Simulation summary

When an ordered monolayer of the alcohol C8H18O (R-OH → RO* + H*, R = octyl, H* on a surface anion) on clean h-La$_{2}$O$_{3}$(0001) surface (2-molecule cell, 4.99 molecules/nm²) is calculated with r2SCAN+rVV10 on rev-vdW-DF2 geometries (remark: not checked against measurements; includes a rearrangement of the surface), the monolayer formation energy per molecule from the uncoated substrate and the vapor (negative values favorable) is -1.87 eV.